DFT results

EuSrSeTe (space group R3m, rhombohedral), -3% strain applied along the [0001] axis | MACE-MPA-0 (machine-learned potential) | elastic strain energy 4.522 meV per atom | uniaxial normal stress (compression negative) -1.400 GPa
DyCo3As2 (space group C2/m, monoclinic) | PBE | a 15.42 Å | unit-cell parameter b 3.782 Å | c-axis length 9.376 Å | lattice angle β of the conventional cell 106.9 °